DFT results

* Y₆In₂N (Fm3̄m, cubic): PBEsol+SOC (remark: doubtful) D(E) averaged from about 0.2 eV below to about 0.2 eV above E_F 0.678 states/eV per atom
* Ta2Co3Cu (R-3m): DFT-r2SCAN D(E) averaged from about 0.2 eV below to about 0.2 eV above E_F 0.900 states/eV per atom, Voigt–Reuss–Hill shear modulus 125.5 GPa, modulus of elasticity (Hill average) 323.3 GPa, elastic stiffness constant C11 441.4 GPa, elastic stiffness constant C12 155.1 GPa, elastic stiffness constant C13 162.6 GPa